Ba3MnThS6 (R-3c, No. 167) by r2SCAN+rVV10 -> mean Bader charge (Ba) 1.48 e, mean Bader charge (Mn) 1.24 e, mean Bader charge (Th) 2.30 e, mean Bader charge (S) -1.33 e
Mg4Ga2Bi (I-4m2, No. 119) by r²SCAN -> resistivity times mean free path along worst axis 34.4 ×10⁻¹⁶ Ω m²
Sc2CuGa8 (P4/mmm) by r²SCAN -> bulk modulus 85 GPa
SrRh2GaSi (P4/nmm, No. 129) by r²SCAN -> interband ε2 (0.5 eV) 38, interband ε2 (0.75 eV) 59, interband ε2 (1 eV) 43, interband ε2 (1.25 eV) 29, interband ε2 (1.5 eV) 25, interband ε2 (2 eV) 13
Cu2Fe3Nb(PO4)6 (P1, No. 1) by HSE06 -> sizes of the largest moments within atomic spheres (Fe) 4.05 μB, sizes of the largest moments within atomic spheres (Cu) 0.81 μB
Ca2Pt7ZnP3 (I-4m2, No. 119) by r²SCAN -> unscreened plasma energy of free electrons 2.44 eV, least unscreened plasma energy over polarisations 1.26 eV, lowest plasmon 15.97 eV, plasmonic quality −ε1/ε2 at 633 nm 0.19, sunlight absorbed by an opaque piece 42 %, daylight through a 10 nm film 24 %
ZrRhIn2 (I4/mmm, No. 139) by r²SCAN -> reflectance (450 nm) 56 %, reflectance (550 nm) 57 %, reflectance (633 nm) 59 %, reflectance (650 nm) 60 %
nickel ferrite (NiFe2O4) (P4122, No. 91) by r2SCAN+U shifted to the HSE06 gap -> onset of direct absorption at 1 per μm 3.55 eV, calculated onset above band gap 0.54 eV, onset of direct absorption at 10 per μm 3.91 eV, direct absorption at 589 nm 0.00 per μm, efficiency of an ideal solar cell 0.5 μm thick by direct absorption 0.9 %
SrPd2ZnGa (I-4m2, No. 119) by r²SCAN -> nearest neighbours (Pd–Ga) 2.53 Å, nearest neighbours (Pd–Zn) 2.53 Å, nearest neighbours (Sr–Pd) 3.35 Å
K3MnZr2Te6 (C2/m, No. 12) by r2SCAN+rVV10 -> magnetic moment 0.0 μB per atom
SrLa4Al4TiO15 (Cmmm, No. 65) by r²SCAN -> volume 11 Å³ per atom
pyridine iodine monochloride (C5H5NICl) (P-1, No. 2) by r2SCAN+rVV10 -> electron effective mass 4.10 electron masses
ordered La2AsTe0.5S0.5 (Imma, No. 74) by r2SCAN+rVV10 -> band centre from the Fermi level (filled shells, As 4p) -2.56 eV, electrons per atom (filled shells, Te 5s) 1.5, band centre from the Fermi level (filled shells, Te 5s) -12.09 eV, electrons per atom (filled shells, Te 5p) 4.3, band centre from the Fermi level (filled shells, Te 5p) -3.85 eV, electrons per atom (filled shells, S 3p) 4.7
Rb2Pu2SnSe6 (C2/m, No. 12) by r2SCAN+rVV10 -> formation energy -1.4 eV per atom
Tl3U2TiSe6 (C2/m) by r2SCAN+rVV10 -> site moments (U) 2.46 μB, site moments (Ti) 1.22 μB
half-Heusler MgAuSn by r²SCAN -> interband ε2 (0.5 eV) 21, interband ε2 (0.75 eV) 11, interband ε2 (1 eV) 25, interband ε2 (1.25 eV) 9.8, interband ε2 (1.5 eV) 5.0, interband ε2 (2 eV) 2.3